Computed values

MnFe₆Ge₆ (P6/mmm), Ga_Ge (site 1 of 3), 5.56% Ga doping
functional: PBEsol+DMFT
maximum long-time d-shell magnetic moment in the paramagnetic phase: 3.487 μB
largest instantaneous d-electron local moment: 3.642 μB

Ti₇MoC₄ (R3m), neutral V_Ti (site 2 of 3), vs. pure elements, 24 atoms/cell
functional: DFT-r2SCAN
E_f: 4.3 eV

Ga3Al5P8 (Amm2), neutral P vacancy (site 6 of 6), 32-atom cell
functional: DFT-PBEsol
remark: doubtful
net spin magnetic moment per cell: 1 μB

La2Ni2GeSi (P4mm), neutral Ge-on-Si antisite, 24-atom cell, from the pure elements
functional: DFT-r2SCAN
E_f: 0.0 eV

LaCuPdSb₂ (P4/nmm)
functional: DFT-PBEsol
N(E) within ~0.4 eV of EF: 0.414 states/eV per atom

perovskite calcium metaplumbate, (100) facet, film thickness 8.9 Å
functional: HISS
calculated bandgap: 2.2 eV

strontium peroxide (SrO₂) (Immm), (100) facet, film thickness 6.3 Å
functional: HISS
calculated smallest valence-to-conduction band gap at the same k-point: 3.791 eV

Ba₂Mg₆Ga₃ (P31m), neutral Mg_Ba, cell size N_atoms = 33
functional: DFT-PBEsol
remark: doubtful: the cell's symmetry or starting geometry may have kept it from a lower structure
N(E) within ~0.4 eV of EF: 0.627 states/eV per atom

Yb2CN2O2 (P-3m1), Se substituting for N, 1 in 8
functional: DFT-r2SCAN
unit-cell parameter a: 3.693 Å
unit cell dimension c: 8.392 Å
mean nearest-neighbor distance dNN of the dopant site: 1.715 Å
change in cell volume per atom: 5.687 %

SrTiSi2O7 (Cmcm), Sb substituting for Si, 1 in 8
functional: DD-RSH-CAM
calculated widest gap in the density of states around EF: 3.887 eV
calculated energy gap between occupied and unoccupied states: 3.887 eV
net spin magnetic moment per cell: 1 μB
largest atomic spin magnetic moment: 0.205 μB

δ-Al₃Ni₂, As_Ni, 1/18 substitution
functional: DFT-HSE06
N(E) within ~0.4 eV of EF: 0.180 states/eV per atom

Ti₆PtTe₂ (P6̄2m), neutral V_Te, cell size N_atoms = 27
functional: DFT-PBEsol
N(E) within ~0.4 eV of EF: 1.069 states/eV per atom

Co2Ag2CuRu (C2/m)
functional: DFT-PBEsol
total magnetic moment per atom: 0.8 Bohr magnetons per atom

Rb2Mn3Se4 (Ibam), neutral Se vacancy, 36-atom cell
functional: DFT-r2SCAN
remark: not the ground state
mean outward NN displacement Δr around the defect: -0.228 Å
maximum atomic displacement in the host lattice: 0.450 Å

RuIr₇ (Fm3̄m), neutral Ru_Ir (next to 12 Ir), 32-atom supercell, Ir-rich conditions
functional: optB86b-vdW
remark: doubtful: it includes the strain energy of another functional's geometry
E_f: -0.1 eV

SrCa₃Cu₄ (P3m1), (112̄0) facet, film thickness 4.2 Å
functional: DFT-HSE06
remark: doubtful: it includes the strain energy of another functional's geometry
E_surf: 0.7 J/m²

Au₂Zn₂In (P4/mbm), (100) facet, film thickness 7.8 Å
functional: PBEsol+SOC
E_surf: 0.8 J/m²

B2 CoGa (Pm-3m), Si substituting for Ga, 1 in 16
functional: DFT-PBEsol
N(E) within ~0.4 eV of EF: 0.608 states/eV per atom
spin polarization near the Fermi level: 9.77 %
net spin magnetic moment per cell: 2.371 μB
largest atomic spin magnetic moment: 0.181 μB

AgCoCl₃ (Cmc2₁), 2D sheet, 1-layer-thick film
functional: PET-OMat-S+D3(BJ) (machine-learned potential)
remark: not the ground state
formation energy: -0.7 eV per atom

Sn₂SbAsSTe₄ (C2/m)
functional: MACE-MPA-0 (machine-learned potential)
remark: doubtful: it includes the strain energy of another functional's geometry
enthalpy of mixing ΔH_mix from the P3̄m1 end members Sn₂Sb₂STe₄ and Sn₂As₂STe₄: 4.875 meV atom⁻¹

Zr₄SnSe₅Te₅ (P3m1), S_Se (site 5 of 5), 1/20 substitution
functional: DFT (LDA)
N(E) within ~0.4 eV of EF: 0.287 states/eV per atom

CsRb4F5 (C2/m), (010) surface, 8.0 Å film
functional: r2SCAN+D3(BJ)-ATM
E_surf: 0.4 J/m²

WCr (P4/nmm)
functional: PBEsol+DMFT
calculated bandgap: 0.0 eV

Rb₃KNa₂Bi₂ (P3m1), Te_Bi (site 1 of 2), 1/8 substitution
functional: DFT-r2SCAN
remark: doubtful
net spin magnetic moment per cell: 0.213 μB
largest atomic spin magnetic moment: 0.010 μB